At the rev-vdW-DF2//r2SCAN+rVV10 level, the reaction HF(g) → F(surface) + 1/2 H2(g) on Au(111) surface carrying 13.7 adsorbed fluorine atoms per nm², with no termination before adsorption (0.87 nm² cell) (remark: r2SCAN+rVV10 missed its lab check; a rebuilt layer, which a real surface needn't reach) shows a mean reaction energy between zero coverage and this coverage of 1.14 eV.

At the r2SCAN on r2SCAN+rVV10 geometries level, intact adsorbed CO2 on bare β-Si3N4 (0001) surface (coverage 0.67 per nm²) (remark: the surface is metastable, as it has a lower form) shows a ΔE_vac relative to the adsorbate-free surface of 0.01 eV.

At the LAK on r2SCAN geometries level, a Ga atom (bonded to 5 O; 3.96 Å from the defect) at interstitial H (charge +1; as a hydroxyl; nearest metals Ga at 2.4 Å, Ga at 2.5 Å, Ga at 2.7 Å, Ga at 3.1 Å and Ga at 3.4 Å) in amorphous gallium-zinc oxide (5:1 Ga:Zn) (remark: such values missed their lab check; a learned potential made the glass; includes a lasting rearrangement of the glass) shows a ⁷¹Ga C_Q of 18.0 MHz.

At the ωB97X-D3(BJ) level, the reactant complex of the gas-phase ligand exchange HfH2F2 + AlH3 → HfH3F + AlH2F (singlet) shows a Mayer bond order of the additional H–Al bond between the two reactants of 0.66 and an overall charge on the first reactant's atoms by Hirshfeld (stockholder) partitioning of -0.10 e.